First-principles data

## La12Rh6Sn (No. 204)
r2SCAN meta-GGA results
L*: 77
a*: 3
CIELAB b*: 2
C*ab: 3

## Hf4GaSb (No. 124)
r2SCAN meta-GGA results
L*: 74
a*: 1
CIELAB b*: 0.00
C*ab: 1

## MgPd2Bi (No. 123)
r2SCAN meta-GGA results
L*: 83
a*: 0.00
CIELAB b*: 7
C*ab: 7

## ordered Sn3AsTe1.5S0.5 (No. 12)
r²SCAN+rVV10 results
L*: 88
a*: 0.00
CIELAB b*: 2
C*ab: 2